When Zr2WTa3 [No. 166] is calculated with PET-OMat-S (machine-learned potential), the G_Hill is 42.25 GPa, the Young's modulus (Voigt–Reuss–Hill average) is 116.0 GPa, the elastic constant C11 is 200.3 GPa, the elastic constant C12 is 120.1 GPa, the elastic constant C13 is 122.6 GPa and the elastic constant C33 is 250.8 GPa.
We ran DFT-r2SCAN on K4Na2Li2TeSe3 [No. 42] (remark: doubtful) and found that its m_h* (harmonic average over directions) is 0.907 mₑ.
When β-SeO2 [No. 26] (biaxially strained by +1.6% in the (001) plane) is calculated with GW (G₀W₀@r2SCAN), the calculated E_g^dir is 5.743 eV.
When Gd3ScO [No. 221] (P = 3 GPa) is calculated with SevenNet-0 (machine-learned potential) (remark: not the ground state), the average volume per atom is 22.9 Å³/atom.
When tetragonal beta-Bi2O3 is calculated with DFT-PBEsol (remark: without LO-TO splitting), the ω_max(Γ) is 604 cm^-1.
When Zr3MoRu2Si3 [No. 38] is calculated with PET-OMat-S (machine-learned potential), the compression modulus is 179 GPa.
We ran DFT-PBEsol on CdMg2S2Se [Imm2] and found that its average volume per atom is 24.3 Å³/atom.
When PdF4 [Fdd2] (+2.4% biaxial strain in the (001) plane, other dimensions held) is calculated with r2SCAN+D3(BJ)-ATM, the calculated E_gap is 1.24 eV.
We ran PBEsol+DMFT on MgRuGa [Pmmm] and found that its long-time d-shell moment in the paramagnet (maximum over sites) is 0.159 μ_B, its largest instantaneous d-shell magnetic moment is 1.373 μ_B and its mass enhancement m*/m is 1.205.
When CdHgSSe [No. 160] is calculated with MACE-MPA-0 (machine-learned potential), the average volume per atom is 28.7 Å³/atom.
When MoAs2 [No. 36] is calculated with DFT-PBEsol, the density of states within about 0.2 eV of the Fermi energy is 0.199 states/eV per atom, the G_Hill is 104.9 GPa, the Young's modulus (Voigt–Reuss–Hill average) is 257.8 GPa, the ΔE (vs. C2/m phase) is 45.57 meV/atom, the ν (Hill average) is 0.229 and the polycrystalline P-wave velocity is 6.051 km s⁻¹.
When diamond cubic Sn is calculated with SOGGA, the density of states within about 0.4 eV of the Fermi energy is 0.082 states/eV per atom.